Calculated properties

| Compound | Case | Method | Remark | Result |
|---|---|---|---|---|
| substrate-free HfO₂ film 6 cation layers thick, cut parallel to the (1̄11) plane of the monoclinic P21/c crystal | 2 H₂O on each face, 2 Y_Hf + 1 V_O per 44 Å² cell, dopants mid-film | r2SCAN+rVV10 | not checked against measurements | dopant solution energy (bixbyite Y₂O₃ consumed, monoclinic HfO₂ formed) 0.812 eV per Y |
| unsupported 6-cation-layer (111) slab cleaved from ferroelectric o-ZrO₂ (Pca21) | polar axis ∥ c, per 1×2 cell of 92 Å²: 2 OH⁻ on the positive face, 2 H⁺ on the negative face, 2 Y-for-Zr substitutions, 1 O vacancy, with Y in the surface cation layer at the positive end of the polarization | LDA on r2SCAN+rVV10 geometries | not checked against measurements | dopant solution energy (bixbyite Y₂O₃ consumed, monoclinic ZrO₂ formed) -1.033 eV per Y |